{"formula": "VCo2PtSi2", "sg": "P21/m", "xc": "SevenNet-l3i5 (machine-learned potential)", "bulk modulus B0 [GPa]": 205}
{"formula": "InGaO3", "sg": "R-3", "case": "-2.4% uniaxial strain along [1-100]", "xc": "DFT-PBEsol", "calculated minimum direct energy gap [eV]": 1.575, "measured": "unstrained InGaO3 (β-Ga2O3 type, C2/m): band gap = 3.3 eV (approximate)"}